Simulation summary

gaseous GeF(NH2)3 (name: triaminofluorogermane) was studied in ωB97M-V//ωB97X-D3(BJ) (remark: the ion is at best metastable), where its germanium 4p content of the orbital containing the added electron in the relaxed negative ion equals 30 %, its germanium 4s content of the orbital containing the added electron in the relaxed negative ion equals 23 %, its nitrogen 2p content of the orbital containing the added electron in the relaxed negative ion equals 22 %, its fluorine 2p content of the orbital containing the added electron in the relaxed negative ion equals 9 %, its hydrogen 1s content of the orbital containing the added electron in the relaxed negative ion equals 6 % and its excess-electron orbital weight outside the occupied free-atom shells (relaxed anion) equals 7 %.

gaseous GeHCl (name: chlorogermylene) was studied in ωB97M-V//ωB97X-D3(BJ), where its germanium 4p content of the orbital containing the added electron in the relaxed negative ion equals 92 %, its chlorine 3p content of the orbital containing the added electron in the relaxed negative ion equals 6 % and its excess-electron orbital RMS radius (optimised anion) equals 2.0 Å.

gaseous Ge(OEt) (name: ethoxogermanium) was studied in ωB97M-V//ωB97X-D3(BJ), where its germanium 4p content of the orbital containing the added electron in the relaxed negative ion equals 90 %, its oxygen 2p content of the orbital containing the added electron in the relaxed negative ion equals 8 % and its excess-electron orbital RMS radius (optimised anion) equals 2.1 Å.